DFT results

Formula & Case & Method & Remark & Result \\
\hline
As2Sb2SeTe5 & 2D slab & DFT (PBEsol) & - & lattice constant a 4.072 Å; lattice constant b 7.081 Å; mean distance to the nearest neighbour 2.820 Å; height between the outermost atoms 7.215 Å; mean distance from Te to its 3 nearest neighbours 2.928 Å \\
wurtzite HgS (11-20) & 6.2 Å slab & DFT (PBE) & doubtful: the cells may differ in a second way, such as a distortion that only some of them made, so their differences needn't come from the stated change & electron affinity 3.50 eV \\